Calculations on SnMgLaCa (F-43m) with r2SCAN meta-GGA yield a mean Bader charge on calcium atoms of 1.27 e, a mean Bader charge on lanthanum atoms of 0.99 e, a mean Bader charge on magnesium atoms of -0.22 e and a mean Bader charge on tin atoms of -2.04 e.
With r2SCAN+U, we obtain for Sn2NiBa3O9 (P-3m1) a shear modulus of 80.9 GPa, an elastic modulus (E) of 196 GPa, a Poisson ratio of 0.21, a ρ of 6.98 g/cc, an inverse volume compressibility of 112 GPa and a Ranganathan–Ostoja-Starzewski anisotropy index of 0.06.